Simulation summary

hexagonal ditantalum nitride (P-31m, No. 162) by Eliashberg theory (on r2SCAN's linear response, with PBEsol's spin-orbit correction) => λ_ep⟨(ħω)²⟩ in r²SCAN, including any correction for spin–orbit coupling 273 meV², logarithmically averaged phonon energy ħω_log 16.6 meV
Sc4HgS2 (Cmcm) by Eliashberg theory (on r2SCAN's linear response, with PBEsol's spin-orbit correction) => λ_ep⟨(ħω)²⟩ in r²SCAN, including any correction for spin–orbit coupling 189 meV², logarithmic average phonon frequency ω_log in r2SCAN, including any spin-orbit correction 15.6 meV
ThScSn (P63/mmc, No. 194) by Eliashberg theory (on r2SCAN's linear response, with PBEsol's spin-orbit correction) => λ_ep⟨(ħω)²⟩ in r²SCAN, including any correction for spin–orbit coupling 102 meV², logarithmic average phonon frequency ω_log in r2SCAN, including any spin-orbit correction 11.1 meV
CrB-type YGe (Cmcm) by r2SCAN => λ_ep⟨(ħω)²⟩ in r²SCAN, including any correction for spin–orbit coupling 102 meV², logarithmically averaged phonon energy ħω_log 16.2 meV
NiPd2Te2 (Ibam, No. 72) by Eliashberg theory (on r2SCAN's linear response, with PBEsol's spin-orbit correction) => λ_ep⟨(ħω)²⟩ in r²SCAN, including any correction for spin–orbit coupling 66 meV², logarithmically averaged phonon energy ħω_log 9.8 meV
Ti2W2C3 (C2/m) by Eliashberg theory (on r2SCAN's linear response, with PBEsol's spin-orbit correction) => λ_ep⟨(ħω)²⟩ in r²SCAN, including any correction for spin–orbit coupling 769 meV², logarithmic average phonon frequency ω_log in r2SCAN, including any spin-orbit correction 27.2 meV
Ba3BiO (Pm-3m, No. 221) by Eliashberg theory (on r2SCAN's linear response, with PBEsol's spin-orbit correction) => λ_ep⟨(ħω)²⟩ in r²SCAN, including any correction for spin–orbit coupling 69 meV², logarithmic average phonon frequency ω_log in r2SCAN, including any spin-orbit correction 9.6 meV
Zr5As2Te4 (R-3m, No. 166) by Eliashberg theory (on r2SCAN's linear response, with PBEsol's spin-orbit correction) => λ_ep⟨(ħω)²⟩ in r²SCAN, including any correction for spin–orbit coupling 120 meV², logarithmic average phonon frequency ω_log in r2SCAN, including any spin-orbit correction 14.3 meV
ScZr2Bi (Cmcm, No. 63) by Eliashberg theory (on r2SCAN's linear response, with PBEsol's spin-orbit correction) => λ_ep⟨(ħω)²⟩ in r²SCAN, including any correction for spin–orbit coupling 136 meV², logarithmic average phonon frequency ω_log in r2SCAN, including any spin-orbit correction 14.3 meV
YMg2In3 (Cmmm, No. 65) by r2SCAN => λ_ep⟨(ħω)²⟩ in r²SCAN, including any correction for spin–orbit coupling 76 meV², logarithmically averaged phonon energy ħω_log 11.8 meV
LiZr3In4 (P4/mmm, No. 123) by r2SCAN => λ_ep⟨(ħω)²⟩ in r²SCAN, including any correction for spin–orbit coupling 99 meV², logarithmic average phonon frequency ω_log in r2SCAN, including any spin-orbit correction 14.3 meV
ScZrRu2 (Fm-3m) by r2SCAN => λ_ep⟨(ħω)²⟩ in r²SCAN, including any correction for spin–orbit coupling 67 meV², logarithmic average phonon frequency ω_log in r2SCAN, including any spin-orbit correction 18.8 meV
Pd2Te (Pnma, No. 62) by Eliashberg theory (on r2SCAN's linear response, with PBEsol's spin-orbit correction) => λ_ep⟨(ħω)²⟩ in r²SCAN, including any correction for spin–orbit coupling 58 meV², logarithmic average phonon frequency ω_log in r2SCAN, including any spin-orbit correction 7.3 meV
PtGaSn (F-43m) by Eliashberg theory (on r2SCAN's linear response, with PBEsol's spin-orbit correction) => λ_ep⟨(ħω)²⟩ in r²SCAN, including any correction for spin–orbit coupling 93 meV², logarithmic average phonon frequency ω_log in r2SCAN, including any spin-orbit correction 10.9 meV
Sr3AgZn (P21/m, No. 11) by r2SCAN => λ_ep⟨(ħω)²⟩ in r²SCAN, including any correction for spin–orbit coupling 28 meV², logarithmically averaged phonon energy ħω_log 7.4 meV
LaThN2 (R-3m, No. 166) by Eliashberg theory (on r2SCAN's linear response, with PBEsol's spin-orbit correction) => λ_ep⟨(ħω)²⟩ in r²SCAN, including any correction for spin–orbit coupling 443 meV², logarithmic average phonon frequency ω_log in r2SCAN, including any spin-orbit correction 24.9 meV